With r2SCAN, we obtain for SrNi3Sn4O12 (Im-3) a net magnetic moment μ of 0.3 Bohr magnetons per atom.
With PET-MAD-S 1.6 (machine-learned potential), we obtain for PtGa₄ (Ccce) (remark: doubtful: it relaxed to a cell whose proportions differ from the given one's by over 8%) a bulk modulus K of 84 GPa.
Calculations on tetragonal hafnium(IV) oxide (uniaxial strain ∥ [001]: -0.5%) with PBE yield an E_strained − E_unstrained of 0.303 meV per atom and a σ_uniaxial (tensile > 0) of -1.372 GPa.
Calculations on Mn₆GaSn (P6̄m2) (spin-paired calculation) with vdW-DF yield a DOS near EF (about ±0.2 eV) of 2.178 states/eV per atom.
With PBEsol, we obtain for LiPd₃ (Pm3̄m) a DOS near EF (about ±0.2 eV) of 0.906 states/eV per atom, an average Fermi velocity of 3.251 10⁵ m/s, a direction-averaged ωp of 5.546 eV and a product of resistivity and electron mean free path, averaged over directions of 7.412 10⁻¹⁶ Ω m².
Calculations on ordered W₀.₅Mo₀.₅SSe (P3m1) (-1.2% isotropic strain within the (0001) plane) with LDA (VWN) (remark: doubtful: it includes the strain energy of another functional's geometry) yield an E_strained − E_unstrained of -2.108 meV per atom.
With rev-vdW-DF2, we obtain for ordered WVSe₀.₅Te₃.₅ (Pm) an avg. NN distance at the V site (8 neighbors) of 2.730 Å.
Calculations on MnCuTe₂ (P4/mmm) with PBE (remark: doubtful: it includes the strain energy of another functional's geometry) yield a formation energy of 0.0 eV per atom.
With PBEsol, we obtain for TaW₃Ag (Cm) (2.5 GPa) a DOS near EF (about ±0.2 eV) of 0.626 states/eV per atom.
With PBE, we obtain for TiNb₃Ru₈Al₄ (R3̄m) a DOS near EF (about ±0.4 eV) of 0.282 states/eV per atom.
With HSEsol, we obtain for LaYNb₂O₈ (C2) a calculated minimum direct band gap of 5.308 eV.
With PBE, we obtain for Ag₂VNbO₆ (R3) (remark: doubtful) a directionally averaged hole effective mass (harmonic mean) of 2.302 m_0.
With PBEsol, we obtain for Fe₂AuGa (P4/mmm) (using the Re₂AuGa cell parameters) a net magnetic moment μ of 1.2 Bohr magnetons per atom.
With PBE+U, we obtain for Ba₃Ti₂SnO₉ (Cmmm) (remark: doubtful) a conduction-band effective mass of 1.50 m_0.
With PBEsol, we obtain for Si₂GeN₄ (P1) (uniaxial strain ∥ [010]: -0.5%) a calculated minimum direct band gap of 3.749 eV.
Calculations on hexagonal close-packed elemental ruthenium (+1.5% isotropic strain within the (101̄0) plane) with GFN1-xTB (tight binding) yield an E_strained − E_unstrained of 9.622 meV per atom and an avg. in-plane stress (+ = tension) of 6.698 GPa.